At the r²SCAN level, the nitrogen–nitrogen complex (N_O–N_O) in o-hafnium(IV) oxide (Pca2₁, no. 29) (lowest-energy configuration for each charge state) (remark: the spin is unsure; its two charges lie on unlike sites or axes; not checked against measurements) shows a transition level above valence band (+3/+2) of 1.22 eV, a pressure coefficient of the transition level's height above the valence band (+3/+2) of -26 meV/GPa and a pressure coefficient of the transition level's depth below the conduction band (+3/+2) of 37 meV/GPa.
According to HSE06 on r2SCAN geometries, one additional Co atom in a densified amorphous SiO₂ network (most stable site in each amorphous cell, cell-averaged) (remark: not checked against measurements; the glass is a bond-switching model) has a transition level above valence band (+2/+1) of 3.20 eV, a transition level above valence band (+1/0) of 4.75 eV and a transition level above valence band (0/-1) of 5.94 eV.
According to HISS, the bismuth–tellurium complex (Bi_Si–Te_Si) in diamond cubic elemental silicon (net spin moment: 0 μB for charge +1, 1 μB for charge 0) (remark: it has rearranged away from the named sites; depends on the cell's size; this method missed its lab check) has a transition level above valence band (+1/0) of 1.34 eV and a transition level below conduction band (+1/0) of 0.07 eV.
According to r2SCAN+rVV10 with HSE06 band edges + a polaron self-interaction correction, a sodium substitutional on magnesium (Na_Mg) in cubic magnesium cadmium telluride (Mg₃CdTe₄) (P4̄3m, no. 215) (chemically ordered alloy) (remark: spin-orbit coupling matters here, and is left out; not converged with the cell's size; the host's gap may be too narrow; this method missed its lab check) has a transition level above valence band (0/-1) of 0.68 eV and a transition level below conduction band (0/-1) of 2.08 eV.
According to r²SCAN, the arsenic–carbon complex (As_C–Cᵢ) in cubic diamond (carbon) (lowest-energy configuration for each charge state) has a transition level above valence band (0/-1) of 3.71 eV, a pressure coefficient of the transition level's height above the valence band (0/-1) of 2 meV/GPa and a pressure coefficient of the transition level's depth below the conduction band (0/-1) of 3 meV/GPa.
At the DD-RSH-CAM level, Na on Al's site in Al7BN8 (Cm) (an ordered alloy, on the 4b site with 4 N neighbours at a mean 1.90 Å) (remark: a charge may not be stable) shows a transition level above valence band (+2/+1) of 1.65 eV and a transition level below conduction band (+2/+1) of 4.24 eV.
According to DD-r2SCAN, a tellurium substitutional on oxygen (Te_O) in corundum (aluminum(III) oxide) (net spin moment: 1 μB for charge -1, 0 μB for charge -2) (remark: one charge is never the lowest (negative U)) has a transition level above valence band (-1/-2) of 9.01 eV and a transition level below conduction band (-1/-2) of 1.13 eV.
According to DD-r2SCAN, the carbon–hydrogen complex (Cᵢ–Hᵢ) in 4H-carborundum (net spin moment: 0 μB for charge +1, 1 μB for charge 0) has a transition level above valence band (+1/0) of 1.41 eV and a transition level below conduction band (+1/0) of 2.10 eV.
According to DD-RSH-CAM, a beryllium substitutional on hafnium (Be_Hf) in hafnium zirconate (P2₁, no. 4) (chemically ordered alloy) has a transition level above valence band (0/-2) of 2.25 eV and a transition level below conduction band (0/-2) of 4.47 eV.
At the r2SCAN with HSE06 band edges level, a zinc substitutional on lanthanum (Zn_La) in hexagonal lanthanum sesquioxide (remark: r2SCAN misplaces the host's 4f levels; the host's gap may be too narrow; this method missed its lab check) shows a transition level above valence band (-1/-3) of 4.59 eV and a transition level below conduction band (-1/-3) of 0.69 eV.
According to DD-r2SCAN, N on Ge's site next to Si on Ge's site in diamond-cubic Ge (Fd-3m) (in its lowest form at each charge) (remark: one charge would lose its carrier to a band) has a transition level above valence band (+1/0) of -0.07 eV, a pressure coefficient of the transition level's height above the valence band (+1/0) of 36 meV/GPa and a pressure coefficient of the transition level's depth below the conduction band (+1/0) of 12 meV/GPa.
According to HSE, a silver interstitial (Agᵢ) in cubic indium aluminum phosphide (InAl₃P₄) (P4̄3m, no. 215) (chemically ordered alloy) (remark: a lower state may be missing; less sure for a partly filled d or f shell; a charge may not be stable; the host's gap may be too narrow; this method missed its lab check) has a transition level above valence band (0/-1) of 2.39 eV and a transition level below conduction band (0/-1) of 0.01 eV.
At the HSE level, the C_Se + V_Se pair on opposite faces of a free-standing 2H-MoSe₂ monolayer (remark: such values missed their lab check) shows a transition level above valence band (+1/0) of -0.13 eV, a transition level below conduction band (+1/0) of 2.10 eV, a transition level relative to the vacuum level (+1/0) of -5.85 eV, a transition level above valence band (0/-1) of 1.49 eV, a transition level below conduction band (0/-1) of 0.49 eV and a transition level relative to the vacuum level (0/-1) of -4.24 eV.
At the r²SCAN level, Pd on Al's site in wurtzite AlN (P63mc) (net spin 2 μB at charge +1 and 3 μB at charge 0) (remark: this method missed its lab check) shows a transition level above valence band (+1/0) of 0.78 eV and a transition level below conduction band (+1/0) of 4.13 eV.
At the HSE level, Cu on Al's site in rhombohedral LaAlO3 (R-3c) (net spin 1 μB at charge +1 and 2 μB at charge 0) shows a transition level above valence band (+1/0) of 0.18 eV and a transition level below conduction band (+1/0) of 5.29 eV.
At the DD-r2SCAN level, N on O's site in bixbyite In2O3 (Ia-3) (net spin 0 μB at charge +5 and 1 μB at charge +4) (remark: it has rearranged away from the named sites; an unsure charge correction; the same atoms are lower as another defect; the host itself traps this carrier about as well) shows a transition level above valence band (+5/+4) of 0.47 eV and a transition level below conduction band (+5/+4) of 3.05 eV.
According to DD-RSH-CAM, a lead substitutional on gallium (Pb_Ga) in luzonite AlAs₄Ga₃ (chemically ordered alloy) (remark: spin-orbit coupling matters here, and is left out; this method missed its lab check) has a transition level above valence band (+1/0) of 1.43 eV, a transition level below conduction band (+1/0) of 0.46 eV, a transition level above valence band (0/-1) of 1.71 eV and a transition level below conduction band (0/-1) of 0.18 eV.
According to DD-RSH-CAM, interstitial Ta in Ga7AlAs8 (F-43m) (an ordered alloy) (remark: a lower state may be missing; spin-orbit coupling matters here, and is left out; less sure for a partly filled d or f shell; this method missed its lab check) has a transition level above valence band (+2/+1) of 0.88 eV, a transition level below conduction band (+2/+1) of 0.83 eV, a transition level above valence band (+1/0) of 1.32 eV and a transition level below conduction band (+1/0) of 0.38 eV.
At the G0W0 from r2SCAN + r2SCAN relaxation energies level, a nickel interstitial (Niᵢ) in cubic scandium sesquioxide (Ia3̄, no. 206) (remark: a lower state may be missing; less sure for a partly filled d or f shell; the host's gap may be too narrow; not converged with the cell's size; not checked against measurements) shows a transition level above valence band (+1/0) of 3.98 eV.
At the r2SCAN with HSE06 band edges level, a platinum interstitial (Ptᵢ) in cubic dysprosium sesquioxide (remark: a lower state may be missing; spin-orbit coupling matters here, and is left out; less sure for a partly filled d or f shell; an unsure finite-size correction; a charge may not be stable; the host's gap may be too narrow) shows a transition level above valence band (+4/+3) of 1.42 eV, a transition level below conduction band (+4/+3) of 4.03 eV, a transition level above valence band (+3/+2) of 1.57 eV and a transition level below conduction band (+3/+2) of 3.88 eV.
According to r2SCAN with HSE06 band edges, a cobalt substitutional on aluminum (Co_Al) in tetragonal indium aluminum phosphide (InAlP₂) (P4̄m2, no. 115) (remark: not converged with the cell's size; less sure for a partly filled d or f shell; this method missed its lab check) has a transition level above valence band (+1/0) of 0.19 eV and a transition level below conduction band (+1/0) of 2.08 eV.
According to DD-r2SCAN, S on O's site next to a vacancy of O in beta-Ga2O3 (C2/m) (on the O site with 3 Ga neighbours at a mean 1.91 Å and the O site with 3 Ga neighbours at a mean 1.91 Å, net spin 1 μB at charge +1 and 0 μB at charge 0, in a metastable form at charge 0) (remark: one charge is never the lowest (negative U)) has a transition level above valence band (+1/0) of 3.80 eV and a transition level below conduction band (+1/0) of 1.75 eV.
At the r2SCAN+rVV10 with HSE06 band edges level, a ruthenium substitutional on germanium (Ru_Ge) in cristobalite-like germanium(IV) selenide (I4̄2d, no. 122) (remark: less sure for a partly filled d or f shell) shows a transition level above valence band (+1/0) of 0.67 eV and a transition level below conduction band (+1/0) of 1.71 eV.
According to DD-RSH-CAM, an arsenic interstitial (Asᵢ) in zircon-type ZrSiO₄ (remark: a lower state may be missing; a charge may not be stable; the carriers may be the host's own; this method missed its lab check) has a transition level above valence band (-3/-4) of 7.81 eV and a transition level below conduction band (-3/-4) of 0.19 eV.